Computed values

GGA-PBE run on Ti2TaVO8 (P1, #1) finished: formation energy per atom = -2.80 eV/atom
rev-vdW-DF2 run on TaMoSe4 (P-6m2, #187), As_Se center (next to 3 Mo), 1 in 16 (remark: doubtful: it includes the strain energy of another functional's geometry) finished: substitution energy E_sub = 1.46 eV
GGA-PBEsol run on K3Na3B2S6 (P-1, #2) finished: lattice parameter a = 6.847 Å, lattice constant b = 7.032 Å, c lattice constant = 8.698 Å
SevenNet-0 (machine-learned potential) run on Y2PCl3 (P4/mmm, #123), V_Cl^0 center (4-fold site), 24-atom cell, from the pure elements finished: energy of formation = 4.28 eV